Simulation summary

Task: estimate the GGA-PBEsol result for the (10-10) surface of wurtzite BP (P6_3mc, No. 186) (film thickness 11.0 Å).
Answer: IP 5.00 eV

Task: estimate the GGA-PBE result for strontium at the sodium position (Sr(Na)) (11-fold site) in hexagonal Na3Sb (P6_3/mmc, No. 194) (1 in every 18 substituted) (remark: doubtful: it includes the strain energy of another functional's geometry).
Answer: substitutional energy 0.05 eV